Simulation summary

[PBEsol on r2SCAN+rVV10 geometries] perovskite (SrTiO3)_4 cell with Zn occupying 1 and Ta occupying 2 of the Ti positions, lowest arrangement found, stress-free, space group P1, pseudocubic axes a ≤ b ≤ c (remark: this method missed its lab check): ε∞,aa = 5.14, ion-clamped dielectric constant along b = 5.14, high-frequency dielectric constant along c = 5.17
[LDA] rutile-type TiO2 with 1 S substituted for O per 8 formula units, stress-free, space group Cm, the ideal rutile cell's axes a ≤ b (remark: the same calculation in PBEsol on the r2SCAN+rVV10 structure missed its lab check): ε∞,aa = 7.88, ion-clamped dielectric constant along b = 7.85, high-frequency dielectric constant along c = 9.78
[LDA] anatase TiO2 with 1 Ga for Ti and 1 Ta for Ti in 8 formula units, lowest arrangement found, stress-free, space group P-42m, the ideal anatase cell's axes a ≤ b (remark: the same calculation in PBEsol on the r2SCAN+rVV10 structure missed its lab check): ε∞,aa = 6.28, ion-clamped dielectric constant along b = 6.28, high-frequency dielectric constant along c = 5.76
[PBEsol on r2SCAN+rVV10 geometries] (Sc, Mo) co-doped anatase TiO2 (2 Sc_Ti + 1 Mo_Ti in 8 f.u.), lowest arrangement found, stress-free, space group Cm, the ideal anatase cell's axes a ≤ b (remark: this method missed its lab check): ε∞,aa = 6.28, ion-clamped dielectric constant along b = 6.13, high-frequency dielectric constant along c = 5.78
[PBEsol] NaNbO3 perovskite, stress-free, space group R3c, pseudocubic axes a ≤ b ≤ c (remark: the same calculation in PBEsol on the r2SCAN+rVV10 structure missed its lab check; functionals give different space groups): ε∞,aa = 5.39, ion-clamped dielectric constant along b = 5.40, high-frequency dielectric constant along c = 5.40
[LDA] RP Ba2HfO4, (001) film at 0% biaxial strain, space group I4/mmm, the ideal Ruddlesden-Popper cell's axes a ≤ b (remark: the same calculation in PBEsol on the r2SCAN+rVV10 structure missed its lab check): ε∞,aa = 4.42, ion-clamped dielectric constant along b = 4.42, high-frequency dielectric constant along c = 4.56
[PBEsol] SrTiO3 perovskite, (110) film at -1% biaxial strain, space group Cm, pseudocubic axes a ≤ b (remark: the same calculation in PBEsol on the r2SCAN+rVV10 structure missed its lab check; its symmetry isn't settled): ε∞,aa = 6.24, ion-clamped dielectric constant along b = 6.26, high-frequency dielectric constant along c = 6.29
[LDA] Ruddlesden-Popper Sr5Ti4O13, (001) film at -0.5% biaxial strain, space group Ccce, the ideal Ruddlesden-Popper cell's axes a ≤ b (remark: the same calculation in PBEsol on the r2SCAN+rVV10 structure missed its lab check): ε∞,aa = 5.90, ion-clamped dielectric constant along b = 5.90, high-frequency dielectric constant along c = 5.68
[LDA] (Ga, P) co-doped anatase TiO2 (1 Ga_Ti + 1 P_Ti in 16 f.u.), lowest arrangement found, stress-free, space group P1, the ideal anatase cell's axes a ≤ b (remark: the same calculation in PBEsol on the r2SCAN+rVV10 structure missed its lab check): ε∞,aa = 6.53, ion-clamped dielectric constant along b = 6.16, high-frequency dielectric constant along c = 5.74
[PBEsol on r2SCAN+rVV10 geometries] CaTiO3 in the perovskite structure with 3 La and 3 Al substituting for Ca and Ti, respectively, per 8 f.u., one quasi-random cell, stress-free, space group P1, pseudocubic axes a ≤ b ≤ c (remark: this method missed its lab check): ε∞,aa = 5.49, ion-clamped dielectric constant along b = 5.55, high-frequency dielectric constant along c = 5.37
[PBEsol] Ruddlesden-Popper Sr2ZrO4, (001) film at 0% biaxial strain, space group P42/ncm, the ideal Ruddlesden-Popper cell's axes a ≤ b (remark: the same calculation in PBEsol on the r2SCAN+rVV10 structure missed its lab check): ε∞,aa = 4.22, ion-clamped dielectric constant along b = 4.22, high-frequency dielectric constant along c = 4.17
[PBEsol] Ruddlesden-Popper Ca3Ti2O7, (001) film at -2% biaxial strain, space group Cmc21, the ideal Ruddlesden-Popper cell's axes a ≤ b (remark: the same calculation in PBEsol on the r2SCAN+rVV10 structure missed its lab check): ε∞,aa = 5.60, ion-clamped dielectric constant along b = 5.60, high-frequency dielectric constant along c = 5.26
[PBEsol] RP Sr4Ti3O10, (001) film at -1% biaxial strain, space group Cmce, the ideal Ruddlesden-Popper cell's axes a ≤ b (remark: the same calculation in PBEsol on the r2SCAN+rVV10 structure missed its lab check): ε∞,aa = 5.77, ion-clamped dielectric constant along b = 5.77, high-frequency dielectric constant along c = 5.48
[PBEsol] perovskite SrTiO3 with 3 Sr replaced by Ba in a supercell of 4 formula units, lowest arrangement found, (001) film at -3% biaxial strain, space group P4mm, pseudocubic axes a ≤ b (remark: the same calculation in PBEsol on the r2SCAN+rVV10 structure missed its lab check; for one orientation of the dopants): ε∞,aa = 6.18, ion-clamped dielectric constant along b = 6.18, high-frequency dielectric constant along c = 5.25
[PBEsol] perovskite SrTiO3 with 1 Sr replaced by Ca in a supercell of 8 formula units, stress-free, space group P1, pseudocubic axes a ≤ b ≤ c (remark: the same calculation in PBEsol on the r2SCAN+rVV10 structure missed its lab check): ε∞,aa = 6.11, ion-clamped dielectric constant along b = 6.11, high-frequency dielectric constant along c = 6.30
[PBEsol on r2SCAN+rVV10 geometries] CaTiO3 perovskite, stress-free, space group Pnma, pseudocubic axes a ≤ b ≤ c (remark: this method missed its lab check): ε∞,aa = 6.29, ion-clamped dielectric constant along b = 6.32, high-frequency dielectric constant along c = 6.32